Calculations on a (211)-oriented HgInGaS<sub>4</sub> surface in I-4 with r2SCAN (remark: perhaps lowered by a distortion) yield a surface energy of 0.4 J/m².

With r2SCAN, we obtain for a (20-21)-oriented Hf<sub>2</sub>Ta<sub>2</sub>Al<sub>3</sub> surface in P6/mmm a surface energy of 2.3 J/m².